Calculated properties

With DFT-r2SCAN, we obtain for the (110) surface of cubic Pt$_{6}$RhGe (Fm$\bar{3}$m, cubic) an E$_{surf}$ of 1.68 J m-2. Calculations on the (001) surface of tetragonal Au$_{2}$Re$_{2}$TaTi$_{2}$ (I4/mmm, tetragonal) with DFT-r2SCAN yield an E$_{surf}$ of 1.59 J m-2. With r2SCAN+rVV10, we obtain for the (001) surface of monoclinic Bi$_{29}$In$_{31}$O (Cm, monoclinic) an E$_{surf}$ of 0.32 J m-2. With r2SCAN+rVV10, we obtain for the (100) surface of Sr3AlN3 (P21/c) an E$_{surf}$ of 0.86 J m-2. With DFT-r2SCAN, we obtain for the (10-14) surface of SnGe2 (P-3m1) an E$_{surf}$ of 0.86 J m-2. Calculations on the (210) surface of MgGeV2O8 (P-4) with DFT-r2SCAN (remark: may be polar) yield an E$_{surf}$ of 0.73 J m-2. With DFT-r2SCAN, we obtain for the (150) surface of monoclinic AlNaO$_{2}$ (Cm, monoclinic) (remark: may be polar) an E$_{surf}$ of 1.38 J m-2. Calculations on the (001) surface of tetragonal Bi$_{2}$Co$_{4}$FeMn$_{3}$ (I4/mmm, tetragonal) with DFT-r2SCAN yield an E$_{surf}$ of 0.31 J m-2. Calculations on the (331) surface of cubic In$_{7}$Pd$_{16}$Y$_{6}$ (Fm$\bar{3}$m, cubic) with DFT-r2SCAN yield an E$_{surf}$ of 1.26 J m-2. With DFT-r2SCAN, we obtain for the (10$\bar{1}$2) surface of trigonal HfGaO$_{3}$ (P$\bar{3}$1m, trigonal) an E$_{surf}$ of 1.13 J m-2. Calculations on the (0001) surface of rhombohedral TaN$_{2}$H$_{2}$ (R$\bar{3}$m, rhombohedral) with vdW-DF-cx yield an E$_{surf}$ of 0.24 J m-2. Calculations on the (101) surface of tetragonal IrBaAs$_{3}$ (I4mm, tetragonal) with DFT-r2SCAN yield an E$_{surf}$ of 0.61 J m-2. With DFT-PBEsol, we obtain for the (011) surface of TaSn2 (Fddd) an E$_{surf}$ of 1.29 J m-2. With DFT-r2SCAN, we obtain for the (011) surface of orthorhombic Sn$_{2}$LaSe$_{2}$I$_{3}$ (Cmcm, orthorhombic) an E$_{surf}$ of 0.10 J m-2. Calculations on the (301) surface of tetragonal Pt$_{6}$GeSi (I$\bar{4}$2m, tetragonal) with DFT-r2SCAN yield an E$_{surf}$ of 1.50 J m-2. With DFT-r2SCAN, we obtain for the (02$\bar{2}$1) surface of rhombohedral Be$_{3}$CoTi$_{4}$ (R$\bar{3}$m, rhombohedral) an E$_{surf}$ of 2.56 J m-2. Calculations on the (0001) surface of Ba5Ru2O9I2 (P63mc) with r2SCAN+rVV10 yield an E$_{surf}$ of 0.11 J m-2. With DFT-r2SCAN, we obtain for the (010) surface of orthorhombic Nb$_{2}$MgO$_{4}$ (Pnnm, orthorhombic) an E$_{surf}$ of 1.51 J m-2. Calculations on the (111) surface of CaTbGaTe4 (Pnma) with r2SCAN+rVV10 yield an E$_{surf}$ of 0.53 J m-2. Calculations on the (001) surface of NaCo3O6 (C2/m) with r2SCAN+U+rVV10 yield an E$_{surf}$ of 0.57 J m-2. Calculations on the (112) surface of tetragonal Sc$_{4}$SbO$_{16}$As$_{3}$ (P$\bar{4}$m2, tetragonal) with DFT-r2SCAN yield an E$_{surf}$ of 1.37 J m-2. Calculations on the (101) surface of tetragonal CuLaSb$_{2}$ (P4/nmm, tetragonal) with DFT-PBEsol yield an E$_{surf}$ of 0.85 J m-2. With DFT-r2SCAN, we obtain for the (210) surface of cubic WRbO$_{3}$ (Pm$\bar{3}$m, cubic) an E$_{surf}$ of 0.99 J m-2. With DFT-r2SCAN, we obtain for the (42$\bar{1}$) surface of monoclinic CuNi$_{11}$B$_{12}$ (Cm, monoclinic) (non-spin-polarized) an E$_{surf}$ of 1.59 J m-2.